First-principles data

At the DFT-PBE level, a (110) slab of cubic ZrNF (F-43m) (7.3 Å thick film) shows an IP of 5.2 eV. At the DFT-PBEsol level, MgHg3O4 (P3m1) shows a V/N of 16 Å3/atom. According to DFT (LDA), antimony-site germanium in tetragonal CuMnSb (I-4m2) (1/8 substitution) has a D(E) averaged from about 0.4 eV below to about 0.4 eV above EF of 0.328 states/eV per atom, a net spin magnetic moment per cell of 0.041 μ_B and a maximum site-projected spin moment of 4.183 μ_B. At the hybrid DFT (HSE06) level, B2GaAl2P5 (R3m) shows a calculated band-gap energy of 1.4 eV.